First-principles data

r2SCAN+rVV10 run on 2H-phase WS2 (P63/mmc) with 6.25% substitution of I for S (dopant density 2.3×10²¹ cm⁻³), bulk layered crystal, periodic array of neutral dopants, at the undoped r2SCAN+rVV10 lattice, site symmetry 3m (remark: not checked against measurements) finished: mean nearest-neighbor distance of I = 2.788 Å, displacement of I from the lattice site = 0.40 Å, mean nearest-neighbor distance of the replaced atom in the undoped host = 2.409 Å